First-principles data

Formula	Case	Functional	Remark	Bader charge of the attacked Sr [e]	Bader charge of the leaving O [e]	Bader charge of the molecule's N [e]	Bader charge of the transferred H [e]
amorphous SrTiO3	reaction Sr-O + NH3 → Sr-NH2 + H-O of one molecule with one Sr-O bond, at one 2.5 Å bond picked as typical, with the attacked Sr bonded to 8 O, and the leaving O to 1 Ti and 4 Sr at angles of 87°, 95°, 104° and 105° to the bond, in the product	r2SCAN+rVV10	a learned potential made the glass; other bonds change too; the attacked bond doesn't fully break	1.61	-1.34	-1.43	0.60